Calculated properties

| formula | functional | remark | d-band centre of top-layer Ru relative to the Fermi level [eV] |
|---|---|---|---|
| Ru(0001) surface alloy with 25 at.% Ga in the outermost layer | DFT-PBEsol | the added element's arrangement is assumed | -1.41 |